| crystal | system | theory | remark | C_Q (e²qQ/h) of ²H [MHz] | electric-field-gradient (EFG) asymmetry η |
|---|---|---|---|---|---|
| amorphous InGaZnO4 of low density (5.53 g/cm³) | H atom (neighbours Zn at 1.60 Å (which has 3 O), Zn at 2.04 Å (5 O); nearest O at 2.55 and 2.73 Å) at interstitial H (charge -1; as H on metal; nearest metals Zn at 1.6 Å, Zn at 2.0 Å, Zn at 2.6 Å, Ga at 3.1 Å and Ga at 3.2 Å) | LAK on r2SCAN geometries | such values missed their lab check, which had only other elements; a learned potential made the glass; usually not the lowest form at this charge | 0.057 | 0.28 |